low-cristobalite SiO₂ (101) facet terminated by single silanols at 4.9/nm², surface O atom (bonded to Si, and to In of the adsorbate; 0.4 Å below the adsorbate-free surface's top heavy atom) beside the adsorbed product of the step In-O-H* + HfCl4 → In-O-HfCl3* + HCl (earlier: InMe3 binds at O-H and loses Me as CH4, then H2O replaces the grafted group's Me with OH, releasing CH4 (twice)), coverage 0.61 per nm² by HSE06 ΔSCF on r2SCAN+rVV10 geometries (remark: its lab check passed, but had no case like this; the product may have lower forms) => oxygen 1s ionisation energy referred to the adsorbate-free surface's vacuum level after calibration against a single measured line 536.56 eV, O 1s chemical shift referenced to the substrate's own O 1s line -1.39 eV